| formula | symmetry | theory | remark | energy of formation [eV/atom] |
|---|---|---|---|---|
| Co3 Hf3 Ni1 | No. 148 | DFT-PBE | - | -0.39 |
| Au3 Cu4 | No. 44 | r²SCAN+rVV10 | doubtful: it includes the strain energy of another functional's geometry | -0.02 |
| Co1 Ni1 Si2 Ti1 | No. 119 | PET-OMat-S (machine-learned potential) | - | -0.62 |
| Ti2HfMoC4 | P2/m | DFT-PBE | - | -0.68 |
| PbSiC2 | P3m1 | DFT (LDA) | - | 0.87 |
| Al1 Cu1 O6 Si2 | No. 15 | MACE-MPA-0 (machine-learned potential) | - | -2.61 |
| Br4 F1 Li5 | No. 139 | SevenNet-0 (machine-learned potential) | - | -1.75 |
| Co3 Ge1 Pd1 Si3 | No. 6 | DFT-PBE | doubtful: it includes the strain energy of another functional's geometry | -0.42 |